Calculated properties

Q: What does PBEsol+DMFT give for B19 TiAu martensite (-3% biaxial strain in (100), no Poisson relaxation)?
A: The largest lasting moment of a d shell in the paramagnet is 0.489 μB, the largest instantaneous moment of a d shell is 1.720 μB and the mass enhancement of the quasiparticles is 1.521.

Q: What does PBEsol+DMFT give for MnC₄ [Pnnm] (in the MnB₄ lattice)?
A: The largest lasting moment of a d shell in the paramagnet is 1.138 μB, the largest instantaneous moment of a d shell is 2.079 μB and the mass enhancement of the quasiparticles is 3.054.

Q: What does PBEsol+DMFT give for ordered Zr₀.₅Ti₀.₅C [P-3m1]?
A: The largest lasting moment of a d shell in the paramagnet is 0.000 μB, the largest instantaneous moment of a d shell is 1.491 μB and the mass enhancement of the quasiparticles is 1.049.

Task: estimate the PBEsol+DMFT result for Ti6HfAl [P-6m2] (+0.5% biaxial strain in the (0001) plane).
Answer: largest lasting moment of a d shell in the paramagnet 0.147 μB, largest instantaneous moment of a d shell 1.674 μB and mass enhancement of the quasiparticles 1.202

Task: estimate the PBEsol+DMFT result for Ti₂VSi₃ [Amm2].
Answer: largest lasting moment of a d shell in the paramagnet 0.418 μB, largest instantaneous moment of a d shell 1.915 μB and mass enhancement of the quasiparticles 1.268

Q: What does PBEsol+DMFT give for Ti₃GaC [Pm-3m]?
A: The largest lasting moment of a d shell in the paramagnet is 0.129 μB, the largest instantaneous moment of a d shell is 1.598 μB and the mass enhancement of the quasiparticles is 1.204.

Q: What does PBEsol+DMFT give for Fe6Co3SiGe2 [C2/m]?
A: The largest lasting moment of a d shell in the paramagnet is 1.881 μB and the largest instantaneous moment of a d shell is 2.362 μB.

Task: estimate the PBEsol+DMFT result for NbAl [Fd-3m].
Answer: largest lasting moment of a d shell in the paramagnet 0.129 μB, largest instantaneous moment of a d shell 1.711 μB and mass enhancement of the quasiparticles 1.116

Task: estimate the PBEsol+DMFT result for Nb₂Pt [I4/mcm] (in the Nb₂Co lattice).
Answer: largest lasting moment of a d shell in the paramagnet 0.113 μB, largest instantaneous moment of a d shell 1.728 μB and mass enhancement of the quasiparticles 1.094

Q: What does PBEsol+DMFT give for LaNiO₃ [R-3c]?
A: The largest lasting moment of a d shell in the paramagnet is 0.555 μB, the largest instantaneous moment of a d shell is 1.344 μB and the mass enhancement of the quasiparticles is 2.662.

Q: What does PBEsol+DMFT give for Mn₂OsAl₃ [P4/mmm]?
A: The largest lasting moment of a d shell in the paramagnet is 2.260 μB and the largest instantaneous moment of a d shell is 2.743 μB.

Q: What does PBEsol+DMFT give for VMoTaO6 [P42nm] (remark: not the ground state)?
A: The largest lasting moment of a d shell in the paramagnet is 1.954 μB and the largest instantaneous moment of a d shell is 2.191 μB.

Task: estimate the PBEsol+DMFT result for PdPtF6 [R-3] (+1% uniaxial strain along [0001]).
Answer: largest lasting moment of a d shell in the paramagnet 1.766 μB and largest instantaneous moment of a d shell 1.835 μB

Task: estimate the PBEsol+DMFT result for MgMoNi₂C [P4/mmm].
Answer: largest lasting moment of a d shell in the paramagnet 0.676 μB and largest instantaneous moment of a d shell 1.821 μB

Q: What does PBEsol+DMFT give for Ba₂CoAuN [P4/mmm] (pressure: 1.5 GPa)?
A: The largest lasting moment of a d shell in the paramagnet is 0.978 μB, the largest instantaneous moment of a d shell is 1.747 μB and the mass enhancement of the quasiparticles is 2.432.

Task: estimate the PBEsol+DMFT result for ScRu₂GeP [I4mm].
Answer: largest lasting moment of a d shell in the paramagnet 0.000 μB, largest instantaneous moment of a d shell 1.434 μB and mass enhancement of the quasiparticles 1.065

Q: What does PBEsol+DMFT give for W4Ru [I4/m]?
A: The largest lasting moment of a d shell in the paramagnet is 0.140 μB, the largest instantaneous moment of a d shell is 1.549 μB and the mass enhancement of the quasiparticles is 1.055.

Task: estimate the PBEsol+DMFT result for ZrNi2P2 [I4/mmm] (-1% biaxial strain in the (100) plane).
Answer: largest lasting moment of a d shell in the paramagnet 0.000 μB, largest instantaneous moment of a d shell 0.950 μB and mass enhancement of the quasiparticles 1.071

Q: What does PBEsol+DMFT give for hexagonal Mn3Ge [P63/mmc] (-2.4% biaxial strain in the (11-20) plane)?
A: The largest lasting moment of a d shell in the paramagnet is 2.919 μB and the largest instantaneous moment of a d shell is 3.257 μB.

Q: What does PBEsol+DMFT give for TaTi₂MoP₄ [Pmm2]?
A: The largest lasting moment of a d shell in the paramagnet is 0.224 μB, the largest instantaneous moment of a d shell is 1.732 μB and the mass enhancement of the quasiparticles is 1.155.

Task: estimate the PBEsol+DMFT result for Ir₄Ni [Immm].
Answer: largest lasting moment of a d shell in the paramagnet 0.148 μB, largest instantaneous moment of a d shell 1.058 μB and mass enhancement of the quasiparticles 1.143

Q: What does PBEsol+DMFT give for MoV₄ [I4/m]?
A: The largest lasting moment of a d shell in the paramagnet is 0.269 μB, the largest instantaneous moment of a d shell is 1.899 μB and the mass enhancement of the quasiparticles is 1.292.

Q: What does PBEsol+DMFT give for PtTiTe3S [P3m1] (on the lattice of PtPdTe3S)?
A: The largest lasting moment of a d shell in the paramagnet is 0.441 μB, the largest instantaneous moment of a d shell is 1.515 μB and the mass enhancement of the quasiparticles is 1.376.

Task: estimate the PBEsol+DMFT result for YAuNi [Imma].
Answer: largest lasting moment of a d shell in the paramagnet 0.050 μB, largest instantaneous moment of a d shell 1.014 μB and mass enhancement of the quasiparticles 1.145

Task: estimate the PBEsol+DMFT result for VPd₂Cu [P4/mmm].
Answer: largest lasting moment of a d shell in the paramagnet 0.799 μB, largest instantaneous moment of a d shell 2.122 μB and mass enhancement of the quasiparticles 1.501

Q: What does PBEsol+DMFT give for Cs₂Fe₄Se₃S [Amm2]?
A: The largest lasting moment of a d shell in the paramagnet is 0.438 μB, the largest instantaneous moment of a d shell is 1.905 μB and the mass enhancement of the quasiparticles is 1.595.

Task: estimate the PBEsol+DMFT result for Mn₂FeNi₉ [P-3m1].
Answer: largest lasting moment of a d shell in the paramagnet 3.483 μB and largest instantaneous moment of a d shell 3.652 μB

Task: estimate the PBEsol+DMFT result for MnGaGe [P4/nmm].
Answer: largest lasting moment of a d shell in the paramagnet 2.412 μB and largest instantaneous moment of a d shell 2.903 μB

Q: What does PBEsol+DMFT give for BaNi₃ [R-3m]?
A: The largest lasting moment of a d shell in the paramagnet is 0.267 μB, the largest instantaneous moment of a d shell is 0.997 μB and the mass enhancement of the quasiparticles is 1.900.

Q: What does PBEsol+DMFT give for MoF₃ [R-3c] (remark: not the ground state)?
A: The largest lasting moment of a d shell in the paramagnet is 2.874 μB and the largest instantaneous moment of a d shell is 2.966 μB.

Q: What does PBEsol+DMFT give for ZrNiSi [P6₃mc]?
A: The largest lasting moment of a d shell in the paramagnet is 0.014 μB, the largest instantaneous moment of a d shell is 1.020 μB and the mass enhancement of the quasiparticles is 1.117.

Q: What does PBEsol+DMFT give for Ru₃Ir₂Ag [P3m1]?
A: The largest lasting moment of a d shell in the paramagnet is 0.172 μB, the largest instantaneous moment of a d shell is 1.601 μB and the mass enhancement of the quasiparticles is 1.151.